Computed values

RPBE run on single adsorbed aluminum atom on (0001)-oriented cobalt strained 1.5% in biaxial tension finished: d_TS(ad–Co), shortest, lowest-barrier hop = 2.35 Å, transition-state height above the clean surface's topmost atom, for the lowest-barrier hop = 1.89 Å, net Bader charge at the saddle point of the lowest-energy hopping path = 0.80 e, absolute Hirshfeld spin moment of the adatom at the saddle point of the easiest hop = 0.00 Bohr magnetons